DFT results

crystal & case & theory & remark & result \\
\hline
reaction Ru(dmpd)2* → Ru(CH3C(CH)CHC(CH2)CH3)(dmpd)* + H* on Ru(0001) precovered with 10.1 H per nm² & 1.59 nm² cell, dmpd: 2,4-dimethylpentadienyl & r2SCAN+rVV10//rev-vdW-DF2 & the same calculation in rev-vdW-DF2 missed its lab check on clean surfaces' barriers; the search may have missed a lower arrangement of the layer & activation barrier from the adsorbed reactant 0.36 eV; energy of the transition state less that on the clean surface, both relative to the gas 0.46 eV \\
surface reaction MoF$_{6}$_ads → MoF$_{5}$_ads + F_ads on Mo(110) with 3.6 × 10¹⁴ cm⁻² of preadsorbed CH$_{3}$ & slab cell with a surface area of 1.12 nm² & optB88-vdW//rev-vdW-DF2 & the same calculation in rev-vdW-DF2 missed its lab check on clean surfaces' barriers; it may split as it lands; the saddle is mainly another motion than the bond's breaking; further bonds break past the saddle & activation barrier from the adsorbed reactant 0.58 eV \\
the reaction CH3CH2I* → C2H5* + I* on Ir(111) precovered with 1.9 (MeCp) per nm² & 1.61 nm² cell & optB88-vdW//rev-vdW-DF2 & the same calculation in rev-vdW-DF2 missed its lab check on clean surfaces' barriers; further bonds break past the saddle & activation barrier from the adsorbed reactant 0.48 eV; reverse activation barrier from the separately adsorbed products 1.66 eV \\
surface reaction CH$_{3}$OH_ads → CH$_{2}$OH_ads + H_ads on Rh(211) with 9.4 × 10¹⁴ cm⁻² of preadsorbed CO & slab cell with a surface area of 1.07 nm² & optB88-vdW//rev-vdW-DF2 & the same calculation in rev-vdW-DF2 missed its lab check on clean surfaces' barriers; the barrier may be far too high, as the path may not begin at the reactant's lowest pose & activation barrier from the adsorbed reactant 1.07 eV; reverse activation barrier from the separately adsorbed products 0.26 eV; energy of the transition state less that on the clean surface, both relative to the gas 0.61 eV \\
reaction Ru(chd)(CO)3* → Ru(cyclo[CH2CHCHCHCHCH])(CO)3* + H* on Al/Ru-terminated RuAl(110) & chd: 1,3-cyclohexadiene & RPBE//rev-vdW-DF2 & the barrier may be far too high, as the path may not begin at the reactant's lowest pose & activation barrier from the adsorbed reactant 1.73 eV; energy of the transition state relative to the gas-phase reactant 0.39 eV \\